Computed values

Q: What does PBEsol give for intermetallic V5Ga [Cmmm]?
A: The formation enthalpy is -0.13 eV atom⁻¹.